DFT results

TiMoSn (space group Cmcm) / DFT-r2SCAN / E_compound − E_competing phases: 88 meV per atom / density of states at the Fermi level: 0.43 per eV per atom
AlB2-type ScZn₂ / DFT-r2SCAN / net magnetic moment μ: 0.00 μB per atom
tetragonal RbNaS (space group #129) / DFT-r2SCAN / r2SCAN-calculated ε_inf: 3.31
Lu2AgCuTe4 (space group P-4) / r2SCAN+rVV10 / static dielectric constant: 17.8
RbCu2Si (space group R-3m) / DFT-PBEsol / ρ(300 K): 19.3 μΩ-cm
monoclinic Ge₃Se₂Br₂ (space group #7) / r2SCAN+rVV10 / density: 4.94 g/cm^3 / cohesive energy per atom: 3.26 eV atom⁻¹
cubic Sc₃PbC (space group #221) / r2SCAN with the coupling to phonons / r2SCAN Sommerfeld coefficient: 7.12 mJ/(mol K²)
rhombohedral TlYTe₂ (space group #166) / r2SCAN+rVV10 / frequency of the lowest Γ-point optical mode: 46 cm⁻¹ / highest vibrational frequency: 195 cm⁻¹
BaZr2S3 (space group P-3m1) / r2SCAN+rVV10 / E_form: -1.85 eV atom⁻¹
Ca2GaGe3 (space group P63/mmc) / DFT-r2SCAN / V/N: 22.7 Å³/atom
tetragonal K₂ZrMoN₄ (space group #82) / r2SCAN, averaged at 300 K / average effective mass of holes: 1.45 m₀
trigonal GaSe (space group #164) / HSE06+D3 / calculated minimum direct energy gap: 1.56 eV / density: 5.23 g/cm^3; vs measured: GaSe (hexagonal): density = 5.03 g/cm³ (300 K); GaSe (phase not stated): smallest direct gap = 2.02 eV (single crystal, 298 K)
monoclinic Sc₂HfSe₄ (space group #13) / r2SCAN+rVV10 / density: 6.28 g/cm^3 / E_compound − E_competing phases: 41 meV per atom / cohesive energy per atom: 5.47 eV atom⁻¹ / density of states at the Fermi level: 0.43 per eV per atom
hexagonal Hf₃N₂S (space group #194) / r2SCAN+rVV10 / density: 12.51 g/cm^3 / E_compound − E_competing phases: 113 meV per atom / cohesive energy per atom: 7.26 eV atom⁻¹ / density of states at the Fermi level: 0.21 per eV per atom
monoclinic KTiF₅ (space group #15) / DFT-r2SCAN / calculated minimum direct energy gap: 4.75 eV
monoclinic Na₄LiMg₂AlF₁₂ (space group #4) / DFT-r2SCAN / net magnetic moment μ: 0.00 μB per atom